First-principles data

- Hf0.5Zr0.5O2 (polar orthorhombic, No. 29) doped with Y and Ta on 6.25% and 6.25% of the cation sites respectively, biaxially strained (-2%) (001) film, single Hf14Zr14Y2Ta2O64 SQS, coherent polarization reversal, O-crossing path through Pbcm (cation planes traversed): r2SCAN meta-GGA (remark: not checked against measurements) switching barrier 138.2 meV per formula unit, energy of the reversed state relative to the start, with the dopants left in place -0.1 meV per formula unit, spontaneous polarization (half the charge switched along c) 67.1 μC/cm²
- orthorhombic Sb2Se3, lead-on-antimony substitution (PbSb), at the 4c position, 6 × Se at ⟨d⟩ = 2.95 Å, Δμ = 0 for every species exchanged, relative to its elemental phase: rev-vdW-DF2 with HSE06 band edges (remark: not checked against measurements) formation energy with Fermi level in mid gap -0.38 eV, most stable charge with Fermi level in mid gap -1 e